{"formula": "organosilicate glass (SiCOH) with CH2 as a quarter of its bridges (modelled as Si32C16O48H32)", "case": "reaction Si-O + H2O → Si-OH + H-O of one molecule with one Si-O bond, at the bond with the lowest transition state found", "xc": "r2SCAN on r2SCAN+rVV10 geometries", "remark": "barely checked against measurements; the glass is a bond-switching model; probably about 0.2 eV too low, to judge by coupled cluster on molecules", "ΔE‡ relative to the molecule's lowest minimum beside the bond [eV]": 1.30}
{"formula": "amorphous silicon oxycarbide with 9% C and no H (modelled as Si42C10O64)", "case": "one triplet O2 molecule, at one cell's lowest site, centred 3.08 Å from the nearest atom of the undisturbed glass, closest contact O to O 3.02 Å", "xc": "rev-vdW-DF2 on r2SCAN+rVV10 geometries", "remark": "not checked against measurements; the glass is a bond-switching model; the search can miss sites where the gas takes an electron or reacts", "solution energy E_sol (gas-phase reference, negative = bound) [eV]": -0.25}
{"formula": "the hcp Ru(0001) / 11 atomic planes of N-terminated rock-salt TiN(111) / hcp Ru(0001) junction", "case": "listed from the bottom up, matched at 9:7:9 surface cells, strained by up to 1.6%, each crystal's close-packed rows turned from the last one's by 19° then 19°", "xc": "RPBE", "remark": "the same calculation in r2SCAN missed its lab check; an idealized interface", "W_ad between the TiN and the upper Ru [J/m^2]": 1.82}
{"formula": "rearranged bare monoclinic HfO2(001) after replacement of 2.8 O/nm² with 2 Br each", "case": "A = 1.05 nm² per surface cell", "xc": "r2SCAN+rVV10", "remark": "a rebuilt layer, which a real surface needn't reach; from a provisional projection", "avg. ICOHP (Hf–O back bonds, intact), before modification, surface Hf binding 2 added Br [eV]": -4.86, "post-modification mean ICOHP of surviving back bonds to O at surface Hf bonded to 2 added Br [eV]": -5.02}
{"formula": "clean ruthenium (0001) surface", "case": "reaction HfCpCl3 → C5H4Cl3Hf* + H* (by C-H scission; HfCpCl3 = trichloro(cyclopentadienyl)hafnium) at a full inhibitor layer of acetylacetone (enol) (bound by Hacac → C5H7O2* + ½ H2; 2.5 per nm²), slab cell with a surface area of 1.57 nm²", "xc": "r2SCAN+rVV10", "remark": "not checked against measurements; the inhibitors move aside, over an unknown barrier", "ΔE‡ relative to the separated reactants [eV]": -0.34, "reaction barrier from the adsorbed state [eV]": 0.42, "transition-state destabilization by the inhibitor (positive if raised), inhibited minus uninhibited surface at their respective best sites [eV]": 2.18, "reaction energy from the separated reactants to the adsorbed products [eV]": -1.38}
{"formula": "amorphous In-Ga-Zn-O (In:Ga:Zn = 1:1:2)", "case": "O atom (bonded to 2 Ga and 1 Zn; 3.17 Å from the defect) at an O vacancy holding one H (charge -1; as H on metal; the missing O was bonded to 1 In and 2 Zn; nearest metals Zn at 1.9 Å, Zn at 2.3 Å, Zn at 2.9 Å, In at 2.9 Å and Zn at 3.3 Å)", "xc": "DFT (r2SCAN)", "remark": "not checked against measurements; a learned potential made the glass; it may ionize in a larger cell; metals trap two of the electrons, and in HSE06 such forms are almost never as stable as charge +1; includes a lasting rearrangement of the glass; without the cell's charged background, about 0.2 eV higher per unit of positive charge; with the core hole its sign may differ", "ΔE_B(O 1s, initial state) with respect to the pristine-film O average [eV]": 0.23, "ΔE_B(O 1s, initial state) with respect to the same site in the defect-free cell [eV]": -0.03}
{"formula": "Pca2₁ Hf0.5Zr0.5O2 with 3.12% Be on cation sites, compensated by vacancies on 1.56% of O sites", "case": "one Zr16Hf15BeO63 quasi-random supercell as a single-domain (001) film, equibiaxial strain of -2%, Voigt axes set with 1 on the long axis and 3 on the polarization vector counted from the fluorite structure", "xc": "DFT (LDA)", "remark": "not checked against measurements", "C11 [GPa]": 424, "C22 [GPa]": 374, "C33 [GPa]": 392, "C23 [GPa]": 131, "C13 [GPa]": 130, "C12 [GPa]": 184}
{"formula": "silicon nitride Si-N scission by OH⁻ with N(CH3)4⁺ (aqueous, cluster model Si(OH)3-NHSiH3)", "case": "associative mechanism, 3 additional explicit waters, preformed etchant complex at 1 mol/L", "xc": "r2SCAN-D4/SMD//B3LYP-D4", "remark": "this method missed its lab check; the change with temperature is unreliable; ωB97M-V's Si-N barriers are far below those from measured etch rates", "log10 of the Eyring rate constant per bond (s⁻¹) at 80 °C and 1 M preassociated etchant": 4.4}
{"formula": "initially bare Mo(100), after adsorbing 10.1 S per nm²", "case": "0.79 nm² cell", "xc": "r2SCAN+rVV10", "remark": "r2SCAN+rVV10's magnetism here may be an artefact", "back bonds broken per computational cell": 0.0}
{"formula": "gaseous GaH(OMe)", "case": "name: hydrido(methoxo)gallium", "xc": "r2SCAN-D4//ωB97X-D3(BJ)", "remark": "not checked against measurements", "IE_v [eV]": 8.19, "adiabatic IP [eV]": 7.22, "vertical electron affinity (VEA) [eV]": 0.95, "EA (adiabatic) [eV]": 1.41, "vertical detachment energy (VDE) of the anion [eV]": 1.79}
{"formula": "AbA-BcB-AbA-BcB-AbA-BcB-stacked 6-layer WS2", "case": "anion positions in capital letters, lowest atomic plane first", "xc": "rev-vdW-DF2", "remark": "not checked against measurements", "Δz between the facing atomic planes of layers 1 and 2 (bottom layer = 1) [Å]": 3.051, "Δz between the facing atomic planes of layers 2 and 3 (bottom layer = 1) [Å]": 3.051, "Δz between the facing atomic planes of layers 3 and 4 (bottom layer = 1) [Å]": 3.051, "Δz between the facing atomic planes of layers 4 and 5 (bottom layer = 1) [Å]": 3.051, "Δz between the facing atomic planes of layers 5 and 6 (bottom layer = 1) [Å]": 3.052}
{"formula": "HfBi2", "sg": "Pnnm", "case": "DFT-r2SCAN optimised structure, c_0 < a_0 < b_0", "xc": "DFT (PBEsol)", "remark": "without dispersion, so weakly bound layers or chains may lie too far apart", "ρλ along the a axis at constant λ [×10⁻¹⁶ Ω m²]": 111, "ρ₀λ product along b (constant mean free path approximation) [×10⁻¹⁶ Ω m²]": 50.4, "(ρ₀λ)_c, constant mean free path [×10⁻¹⁶ Ω m²]": 55.6, "ρλ product (constant mean free path, from the direction-averaged conductivity) [×10⁻¹⁶ Ω m²]": 64.1}